Task: estimate the r2SCAN+U result for NiCr3O6 (Pc).
Answer: net magnetization 0.0 μB/atom

Q: What does r²SCAN give for Sc6CuGaC2 (Fm-3m) (remark: the magnetic order is undecided)?
A: The net magnetization is 0.2 μB/atom.

Task: estimate the r²SCAN result for Th2BeSi3 (Fmmm).
Answer: net magnetization 0.0 μB/atom

Q: What does r2SCAN+rVV10 give for YAu3S3 (Im-3)?
A: The net magnetization is 0.0 μB/atom.

Q: What does PBEsol give for Co4Pd6Pt4Be (I4/mmm) (remark: the magnetic order is undecided)?
A: The net magnetization is 0.6 μB/atom.

Q: What does r2SCAN+rVV10 give for V7Si4Se18 (C2/m) (remark: the magnetic order is undecided)?
A: The net magnetization is 0.3 μB/atom.

Task: estimate the r²SCAN result for CaMnTiN3 (C2/c).
Answer: net magnetization 0.0 μB/atom

Q: What does HSEsol give for K2NaSb (P6_3/mmc)?
A: The net magnetization is 0.0 μB/atom.